* N₅Ti₄Zr₄ (space group P4̄m2): PBEsol heat of formation -1.5 eV atom⁻¹
* In₂MgS₄ (space group I4₁/amd), bromine-on-sulfur substitution, substitution level 1/16: PBEsol calculated largest spacing between adjacent energy levels near the Fermi level 1.558 eV, calculated HOMO-LUMO energy gap ΔEHL 0.000 eV
* Al₂O₃ (space group R3m), (112̄0) surface plane, film thickness 7.5 Å: PBEsol calculated band gap Eg 3.2 eV; vs measured: bulk Al2O3 (α, R-3c): band gap 8.8 eV (direct)
* tetragonal O₂Zr: HSE06@PBE calculated largest spacing between adjacent energy levels near the Fermi level 6.089 eV, calculated HOMO-LUMO energy gap ΔEHL 6.089 eV; vs measured: band gap 5.8 eV (tetragonal)